Calculated properties

| crystal | symmetry | system | functional | remark | result |
|---|---|---|---|---|---|
| amorphous SiO2 with 4.1 Si-CH3 per nm² | - | C atom (bonded to 3 H and N; one of 2 alike) of intact adsorbed 1,3-dimethylimidazol-2-ylidene, coverage 0.69 per nm² | HSE06 ΔSCF on r2SCAN+rVV10 geometries | not checked against measurements; one small patch, and a learned potential made the glass | core-level C 1s binding-energy shift (relative to C bonded to 3 H and N in gaseous IMe) -0.45 eV |
| cubic rhodium silicide | P2<sub>1</sub>3 | O<sub>i</sub> defect | LAK + defect scattering theory | not checked against measurements; only the initial slope, as a whole at.% may add far less | dρ_0/dc (c → 0) 568 μΩ cm per at.% |
| SrTiO<sub>3</sub> crystallized in a perovskite lattice | - | (110)-oriented film under 0% biaxial strain, space group R3c, pseudocubic setting with a ≤ b | GGA-PBEsol | not checked against measurements; functionals disagree on how polar it is; the cell is polar, so this may be a frozen ferroelectric's response; its symmetry isn't settled; omits the quantum motion that keeps real SrTiO3 non-polar | ionic contribution to the polarization based on formal charges 13.5 μC/cm² |
| single Mo_ad on bare, dimerized Si(100) (buckled, p(2×2)) | - | - | GGA-PBEsol | the same calculation in r2SCAN+rVV10 missed its lab check on metal adatoms; it lies within the top layers, so is no ordinary adatom | ΔE<sub>ads</sub> from the free atom (negative = exothermic) -5.660 eV |